HSE06 ΔSCF on r²SCAN+rVV10 geometries run on bare α-quartz SiO2(0001), closed by siloxane bridges, surface O atom (bonded to Si, and to Si of the adsorbate; 0.7 Å above the adsorbate-free surface's top heavy atom) beside the adsorbed product of the step SiMe3(NMe2) → SiMe3* + NMe2*, at a coverage of 0.70/nm² (remark: its lab check passed, but had no case like this; the product may have lower forms) finished: binding energy E_b of the oxygen 1s level with respect to the vacuum level of the surface without adsorbates (calibrated to one measured line) = 537.38 eV, O 1s binding energy shift relative to the substrate peak = -0.92 eV
r²SCAN+rVV10 run on freestanding (111)-oriented monoclinic HfO2 (P21/c) thin film with a thickness of 6 cation layers, bare, La_Hf (1) with H_i (1) per 49 Å² cell, both in the first subsurface cation layer (remark: this method missed its lab check) finished: relative energy of La at this site vs. the film center (negative if more stable here) = -1.037 eV per La
r²SCAN+rVV10 run on clean InN(10-10) surface, reaction GeH4(g) → GeH3* + H* (dissociative adsorption; GeH3 goes to the N atom and H to the In atom) at two top atoms that face each other across a trough (bare In and bare N), A = 1.61 nm² per surface cell (remark: this method missed its lab check on barriers) finished: activation barrier relative to the adsorbed state = 0.18 eV, ΔE_TS with reactants at infinite separation as reference = -0.27 eV, reverse activation energy = 1.25 eV, effective energy barrier (largest climb from any state to any later state on the path) = 0.18 eV
transition-state theory on RPBE with PBEsol's prefactor run on a single Ru adatom at an A step (with a square microfacet) of Pd(111) (remark: the same calculation in r2SCAN+rVV10 missed its lab check on barriers; the adatom is metastable, as it's lower once it enters or rearranges the surface; the slab's magnetism may be an artefact) finished: single-path rate of terrace migration by hopping at 25 °C = 9e+10 s⁻¹